SiGeO4 in No. 82 by PBEsol+D3(BJ) -> energy of mixing ΔE_mix (reference states: SiO2 and GeO2, both in space group I-42d) 11.28 meV/atom